DFT results

Sb on Mo's site in free-standing monolayer 2H-MoSe2 was studied in rev-vdW-DF2 (remark: such values missed their lab check), where its ε(1−/2−) − E<sub>v</sub> equals 1.97 eV, its E<sub>c</sub> − ε(1−/2−) equals -0.48 eV and its Fermi-level position of the -1/-2 charge-state transition, with the vacuum level as zero equals -3.56 eV.

Cl on Si's site in TiSi2 (Fddd) (with a the shortest axis and c the longest) was studied in r²SCAN, where its Ω<sub>rel</sub> (supercell size: 192 sites) equals 3.5 Å^3, its shortest defect–Ti distance equals 2.50 Å and its Bader charge on the Cl point-defect atom equals -0.83 e.

Pt at a substitutional site in alpha-Ge (μ<sub>i</sub> = μ<sub>i</sub>(pure element) for every species) was studied in HSE (remark: an unsure finite-size correction; a hybrid suits this metal reservoir poorly; not checked against measurements), where its defect formation enthalpy with the Fermi energy at midgap equals 0.41 eV, its ground-state defect charge for E<sub>F</sub> − E<sub>V</sub> = E<sub>g</sub>/2 equals 0.00 e, its energy of formation for net charge 0 with the electron chemical potential at the VBM equals 0.41 eV, its energy of formation for net charge -1 with the electron chemical potential at the VBM equals 0.90 eV and its energy of formation for net charge -2 with the electron chemical potential at the VBM equals 1.66 eV.

an isolated pair of neutral W and Bi atoms (lowest electronic state found, relative to the separate atoms) was studied in scalar-relativistic MP2 (remark: not checked against measurements; lacks spin-orbit coupling, which matters here; less sure, as one determinant describes the pair poorly), where its pair potential V(r) at r = 1.5 Å equals 43.98 eV.